DFT results

With r2SCAN meta-GGA, we obtain for F5MgSb in P2_1/c, No. 14 an energy of formation of -3.02 eV/atom. Calculations on Al4CsCuGe4MgS12 in I-4, No. 82 with r²SCAN+rVV10 yield an energy of formation of -0.95 eV/atom. Calculations on Sr3SiO5 in I4/mcm with r2SCAN meta-GGA yield an energy of formation of -3.21 eV/atom. Calculations on Sr2Nb2O7 (strontium pyroniobate) in Fd-3m, No. 227 with r2SCAN meta-GGA yield an energy of formation of -3.13 eV/atom. With r2SCAN meta-GGA, we obtain for ordered Li3Ba0.5Ca1.5PN4 in P-3m1, No. 164 an energy of formation of -0.97 eV/atom. Calculations on O4SrTm2 in Cmcm, No. 63 with r2SCAN meta-GGA yield an energy of formation of -3.69 eV/atom. With r²SCAN+rVV10, we obtain for Sr2PdO3 in Immm an energy of formation of -2.34 eV/atom. With r2SCAN meta-GGA, we obtain for P14PdTb15 in I4/m, No. 87 an energy of formation of -1.79 eV/atom.